HSE06 predicts that the ordered AlAs0.6Sb0.4(010) surface in No. 8 (8.3 Å film) has a calculated bandgap of 1.5 eV. HSE06 gives the La2CuSn6(010) surface in No. 38 (6.7 Å film) an E_vac − EF of 4.0 eV.